First-principles data

[HISS] Mg3ZrTi2Pd6 [Immm] (remark: doubtful: it includes the strain energy of another functional's geometry): energy of mixing from MgZrPd2 and MgTiPd2 in the Fm-3m structure = 3.673 meV/atom